First-principles data

Q: What does r2SCAN+rVV10 give for C9H10NO12Pr (space group P-1)?
A: The electron effective mass me* at 5° from a is 2.5 m_e and the me* at 13° from the ab-plane normal is 15 m_e.

Task: estimate the r2SCAN+rVV10 result for C12H14N2O5 (space group P-1).
Answer: average volume per atom 8.8 Å^3/atom

Task: estimate the r²SCAN result for Y5Pt2As (yttrium platinum arsenide) (space group I4/mcm).
Answer: enthalpy of formation -1.11 eV/atom

Task: estimate the r2SCAN+U result for cryolite-type trisodium hexafluoromanganate.
Answer: Mn local moment 3.29 μB